Simulation summary

- ordered In₀.₈₇₅Ga₀.₁₂₅Te (space group C2, monoclinic): r2SCAN meta-GGA unit cell dimension a 11.14 Å, b-axis length 8.594 Å, lattice parameter c 11.17 Å
- ordered Hf₀.₅Ti₀.₅Mn₂ (space group F4̄3m, cubic): r2SCAN meta-GGA (remark: doubtful) unit cell dimension a 6.906 Å
- NaHgSe (space group C2/m, monoclinic): HSE06 hybrid DFT unit cell dimension a 7.553 Å, b-axis length 5.366 Å, lattice parameter c 9.121 Å, volumetric mass density 5.438 g cm⁻³, ⟨d_NN⟩ 2.626 Å, ∠(a, c) of the conventional cell 88.39 °
- In₄GaAs₄Sb (space group I4̄m2, tetragonal): r2SCAN meta-GGA unit cell dimension a 4.328 Å, lattice parameter c 30.52 Å, volumetric mass density 5.522 g cm⁻³, ⟨d_NN⟩ 2.624 Å, minimum interatomic distance 2.527 Å